DFT results

Cs2SiSeS2 (space group No. 12) by r²SCAN+rVV10 shifted to the HSE06 gap → direct absorption edge (α = 1 μm⁻¹) 4.08 eV, theoretical blueshift of the absorption onset from the bandgap 0.36 eV, direct absorption edge (α = 10 μm⁻¹) 4.44 eV, absorption coefficient at 589 nm from direct transitions 0.00 per μm, ideal solar conversion efficiency of a 0.5 micron thick PV cell without phonon-assisted absorption 0.0 %